a-Si₃N₄ slab terminated by NH₂ (4.3 nm⁻²) and NH (4.3 nm⁻²), reaction [C6H4N3]* + HfCl4 → Cl* + [C6H4N3]HfCl3 at a full inhibitor layer of benzotriazole (bound by benzotriazole + NH2* → C6H4N3* + NH3; 3.4 per nm²), 1.16 nm² surface unit cell, gas-phase pressure of 10 Pa | transition-state theory on HSE06-D3(BJ)//r2SCAN+rVV10 (remark: not checked against measurements; its edge-sharing tetrahedra may be unusually reactive; one patch of a glass that a learned potential made; the slab has a lower form; with estimated vibrations) | lg(r_net / s⁻¹) per site, competing pathways excluded, T = 150 °C: -15.1 | lg(r_net / s⁻¹) per site, competing pathways excluded, T = 250 °C: -12.5 | lg(r_net / s⁻¹) per site, competing pathways excluded, T = 350 °C: -10.8
product complex of the gas-phase reaction Ru(EtCp)(dmpd) + SiH(NH2)3 → RuH(dmpd) + Si(NH2)3(cyclo[C(CH2CH3)CHCHCHCH]), singlet; second reactant: a molecular model of a hydride on nitride; surface modeled: silicon nitride; dmpd: 2,4-dimethylpentadienyl | r2SCAN-D4//ωB97X-D3(BJ) (remark: not checked against measurements) | enthalpy relative to the separated reactants at 298 K: 55.9 kJ/mol
Ru(0001)-(2×2) with 0.25 ML of O in hcp sites, C atom (in C2H6NSi; bonded to 3 H and N; one of 2 alike) of reacted SiH3(NMe2) (split into C2H7NSi (on Ru) and 2 × H (on Ru)), at a coverage of 0.99/nm² | r2SCAN on r2SCAN+rVV10 geometries (remark: other products may be lower) | ground-state q_Bader(C): 0.34 e
perfect crystal of fcc Cu, strained in tension perpendicular to (210) at 0 K, lateral lattice vectors frozen, shear not allowed, minimal cell and hence no slip, tensile stress > 0 | DFT-r2SCAN | normal stress at 18% strain: 20.5 GPa | normal stress at 21% strain: 21.4 GPa | normal stress at 24% strain: 22.1 GPa | normal stress at 27% strain: 22.5 GPa | normal stress at 30% strain: 22.7 GPa | normal stress at 30.75% strain: 22.7 GPa
an isolated pair of neutral B and As atoms, lowest electronic state found, classical scattering by the repulsive part of the potential, B striking As at rest, by laboratory energy | scalar-relativistic r2SCAN (remark: not checked against measurements) | Sn at 114 eV: 53.3 eV Å² | Sn at 343 eV: 85.5 eV Å² | Sn at 1144 eV: 130 eV Å² | Sn at 3433 eV: 156 eV Å²
SiC (space group P63mc), F on C's site at the C core of the basal 90° Shockley partial, 4H polytype, Burgers vector 1/3⟨1-100⟩, line along ⟨11-20⟩, glide plane (0001), core structure: glide set, with the double-period reconstruction, one defect per 12.3 Å of line | DFT-r2SCAN (remark: this method missed its lab check in Si) | defect–dislocation interaction energy, attraction counted as positive, Fermi energy 0.48 eV above the valence band edge: 3.23 eV | defect–dislocation interaction energy, attraction counted as positive, Fermi energy 2.4 eV above the valence band edge: 4.34 eV
AB-type thermal ALD process (A = Rh(C2H4)2Cp, B = SiH₂I₂) for RhSi on Si-terminated RhSi(011) in the MnP structure (lattice constants b < a < c), doses: 10 Pa for 2 s then 100 Pa for 10 s, with 5 s purges | a mean-field microkinetic model on r2SCAN+rVV10//rev-vdW-DF2 (worse than guessing on published processes) (remark: this model missed its lab check; the model has no sink for the precursor's carbon, so any that stays limits growth; some by-products' volatility is assumed; self-limited growth, with solid C favoured) | net number of Rh atoms deposited per unit area per cycle at 400 °C: 1.6 atoms/nm² | net number of Si atoms deposited per unit area per cycle at 400 °C: 2.2 atoms/nm²
amorphous HfO2 with 6.7 OH per nm², full inhibitor layer of diethyl sulfide (bound by Et2S → Et2S*), 1.19 nm² cell, 2.5 molecules per nm² | optB88-vdW//r2SCAN+rVV10 (remark: r2SCAN+rVV10 missed its lab check on layers' densities and losses; one patch of a glass that a learned potential made; this layer may not form) | average ΔE of reaction per molecule: -0.99 eV | reaction energy of putting back the most weakly held molecule: -0.91 eV
Ir(CH₂CHCH₂)₃* on Ir(211) | rev-vdW-DF2 (remark: this method missed its lab check) | surface binding energy of the adsorbate, Eb (negative if bound): -5.52 eV | formation energy (reference species: Ir(s), CH₄(g), H₂(g)): 5.24 eV
amorphous In-Zn mixed oxide with a molar In-to-Zn ratio of 1:1, Zn atom (bonded to 5 O at 1.95 to 2.20 Å), defect-free, melt-quenched sample 2 | HSE06 on r2SCAN geometries (remark: such values missed their lab check; a learned potential made the glass) | nuclear quadrupole coupling constant C_Q of ⁶⁷Zn: 12.1 MHz
ordered Hf₀.₅Zr₀.₅O₂ (space group No. 4), Sb-on-Hf substitution, ordered alloy | r2SCAN with HSE06 band edges (remark: this method missed its lab check) | most positive thermodynamically stable charge state: 1 e | lowest stable charge state: -1 e
gas-phase reaction Ru(chd)(CO)2 + SiH3OH → RuH(OSiH3)(chd)(CO)2, second reactant: a molecular model of a lone silanol, in its smallest model; surface modeled: silica; chd: 1,3-cyclohexadiene | r2SCAN-D4//ωB97X-D3(BJ) (remark: not checked against measurements) | Δ‡H at 298 K (singlet PES, referenced to separated reactants): 65.8 kJ/mol
gas-phase dissociation MoEtCl → MoEt + Cl | ωB97M-V//ωB97X-D3(BJ) (remark: not checked against measurements) | BDE at 0 K: 4.49 eV
low-density amorphous InGaZnO₄ (5.24 g/cm³), O atom (bonded to 3 In; 3.57 Å from the defect) at an O vacancy holding one H (charge -1; as H on metal; the missing O was bonded to 2 In and 2 Zn; nearest metals In at 1.5 Å, In at 2.1 Å, Zn at 2.5 Å, Zn at 2.6 Å and Ga at 3.9 Å) | DFT-r2SCAN (remark: not checked against measurements; a learned potential made the glass; metals trap two of the electrons, and in HSE06 such forms are almost never as stable as charge +1; without the cell's charged background, about 0.2 eV higher per unit of positive charge; with the core hole its sign may differ) | initial-state O 1s core-level shift (CLS) from the mean O binding energy in the defect-free film: -0.42 eV | initial-state ΔBE(O 1s) vs. the same atom without the defect: 0.07 eV
bulk solid ZnO (space group P63mc), etch reaction ZnO(s) + 2 HCl(g) + THF(g) → ZnCl2(THF)(g) + H2O(g) | RPBE//r2SCAN+rVV10 (remark: only r2SCAN+rVV10 has a lab check's verdict) | net reaction energy per atom removed: -1.21 eV
parallel bilayer of HfS2 on H-MoTe2 in AbA CaB stacking, stacking sequence read from the bottom up, capital letters denote anions, lattice-matched by strain | optB86b-vdW (remark: not checked against measurements; rough, as the gap is nearly or fully closed) | absolute VBM position (referenced to the vacuum above): -5.384 eV | EC − E_vac,top: -5.391 eV
alpha-quartz SiO2 (space group P3221), Mg on Si's site next to N on O's site, charge 0, spin 1/2, about C1 symmetry, nucleus: O with 1 N at 1.34 Å and 1 Si at 1.71 Å, 1.34 Å from the atom with the most spin | r2SCAN on HSE06 geometries | ¹⁷O CQ: -12.6 MHz | site spin magnetisation (Voronoi-cell integration): 0.206 electrons
gaseous Ni(CO)2(NCMe)⁺, doublet, cation of: (acetonitrile)dicarbonylnickel | ωB97X-D3(BJ) | maximum net Hirshfeld spin population (α − β) on one metal-bound CO: 0.03 | Hirshfeld spin population on the acetonitrile ligand: 0.03
non-crystalline In₂O₃, O atom (bonded to 4 In; 3.31 Å from the defect) at interstitial H (charge -1; as a hydroxyl; nearest metals In at 2.3 Å, In at 2.6 Å, In at 2.7 Å, In at 2.8 Å and In at 3.0 Å) | LAK on r2SCAN geometries (remark: such values missed their lab check; a learned potential made the glass; it may ionize in a larger cell; metals trap two of the electrons, and in HSE06 such forms are almost never as stable as charge +1; includes a lasting rearrangement of the glass) | ¹⁷O quadrupolar coupling constant C_Q: -1.15 MHz
pseudomorphic Ag/Al(110) | r2SCAN+rVV10 (remark: this method missed its lab check on wetting) | ΔE per atom for adding monolayer 1 from unstrained bulk metal (< 0 for wetting): -0.06 eV | formation energy per atom of monolayer 2 relative to the unstrained bulk metal: 0.14 eV | formation energy per atom of monolayer 3 relative to the unstrained bulk metal: 0.01 eV | change in surface energy on adding the first monolayer, relative to the bulk metal: -0.08 J m⁻² | energy released per atom on forming the first monolayer from free gas-phase atoms (positive if exothermic): 3.23 eV | E_buried − E_overlayer per film atom, for the first monolayer under the top substrate layer: 0.12 eV
O₂ precursor or reactant on an unpassivated monoclinic ZrO₂(1̄11) surface, coverage 0.75 × 10¹⁴ cm⁻², molecular state | r2SCAN+rVV10 | surface distortion energy: 0.01 eV | adsorbate distortion energy: 0.00 eV | interaction energy between the deformed adsorbate and the deformed surface: -0.29 eV | non-local van der Waals contribution to the adsorption energy: -0.12 eV | ΔE_ZPE on adsorption: 0.03 eV | highest harmonic wavenumber of the adsorbate: 1598 cm-1
gaseous InHCl2, name: dichlorohydridoindium | ωB97X-D3(BJ) | harmonic frequency ω_1 (of 6 modes, lowest first): 104 cm-1 | harmonic frequency ω_2 (of 6 modes, lowest first): 376 cm-1 | harmonic frequency ω_3 (of 6 modes, lowest first): 381 cm-1 | harmonic frequency ω_4 (of 6 modes, lowest first): 393 cm-1 | harmonic frequency ω_5 (of 6 modes, lowest first): 487 cm-1 | harmonic frequency ω_6 (of 6 modes, lowest first): 1952 cm-1
CH₃CCH₂(ads) on nitrogen-terminated ε-TaN(101̄1) | RPBE//rev-vdW-DF2 (remark: the same calculation in rev-vdW-DF2 missed its lab check) | formation energy (reference species: CH₄(g), H₂(g)): 2.50 eV
single Mn atom adsorbed on graphene | transition-state theory on r2SCAN+rVV10 (remark: this method missed its lab check on barriers; the prefactor is assumed, and may be tenfold off) | hop frequency per pathway in the easiest direction at 25 °C: 4.8e+10 s⁻¹ | hop frequency per pathway in the easiest direction at 100 °C: 1.6e+11 s⁻¹